## cobalt copper gallium antimonide (CoCu<sub>2</sub>GaSb<sub>2</sub>) [#24]
r2SCAN+rVV10 results
net moment: 0.00 μB per atom

## silver sulfide (Ag<sub>2</sub>S) [#214]
r2SCAN+rVV10 results
net moment: 0.00 μB per atom

## intermetallic Ta<sub>3</sub>W<sub>5</sub>Mo<sub>4</sub> [#12]
r2SCAN meta-GGA results
net moment: 0.00 μB per atom

## BiIr2O6 [P-31m, #162]
r2SCAN meta-GGA results
density: 9.91 g/cm³
energy above competing phases: 66 meV/atom
cohesive energy: 4.68 eV/atom

## strontium oxide (SrO<sub>2</sub>) [#152], (10-12) face
r2SCAN meta-GGA results
surface energy: 0.42 J/m²

## tin tungsten oxide (Sn<sub>8</sub>W<sub>8</sub>O<sub>33</sub>) [#1]
r2SCAN+U results
density: 7.33 g/cm³
energy above competing phases: 50 meV/atom

## Mg2Mo3O8 [P63mc]
r2SCAN+U+rVV10 results
density: 5.45 g/cm³
energy above competing phases: 70 meV/atom

## W5TcAs12 [P-1], (001) surface
RPBE results
adsorption energy of H by RPBE: -0.11 eV
adsorption energy of OH by RPBE: 0.26 eV

## intermetallic Sc<sub>2</sub>Rh<sub>3</sub>Ga<sub>9</sub> [#15]
r2SCAN meta-GGA results
net moment: 0.00 μB per atom

## AlGeSe [#166]
HSE06+D3 results
calculated least direct gap: 1.49 eV
calculated band gap with spin-orbit coupling: 1.06 eV
density: 4.25 g/cm³
energy above competing phases: 15 meV/atom

## Lu6Ta3C8 [P-31m]
r2SCAN meta-GGA results
bulk modulus: 177 GPa

## LiMgPdSn-type MnCoNiGa
r2SCAN meta-GGA results
energy of formation: -0.37 eV per atom

## CdTeI<sub>6</sub> [#148]
r2SCAN+rVV10 results
shear modulus: 11 GPa
Young's modulus: 29 GPa

## intermetallic VMnAu<sub>2</sub> [#99]
r2SCAN meta-GGA results
energy of formation: -0.20 eV per atom

## magnesium thorium oxide (Mg<sub>6</sub>ThO<sub>8</sub>) [#129]
r2SCAN+U results
calculated band gap: 4.12 eV

## calcium magnesium titanium oxide (CaMgTiO<sub>4</sub>) [#62]
HSE06 hybrid DFT results
calculated band gap: 6.24 eV